Calculated properties

According to G0W0@ωB97X-D3(BJ)//ωB97X-D3(BJ), gaseous WO(NMe2)2 (name: bis(dimethylamido)oxotungsten) (remark: not checked against measurements) has a binding energy of occupied level 1 counted down from the HOMO, degenerate levels counted once of 6.3 eV, a binding energy of occupied level 2 counted down from the HOMO, degenerate levels counted once of 9.0 eV, a binding energy of occupied level 3 counted down from the HOMO, degenerate levels counted once of 9.8 eV, a binding energy of occupied level 4 counted down from the HOMO, degenerate levels counted once of 10.7 eV, a binding energy of occupied level 5 counted down from the HOMO, degenerate levels counted once of 11.7 eV and a binding energy of occupied level 6 counted down from the HOMO, degenerate levels counted once of 12.1 eV.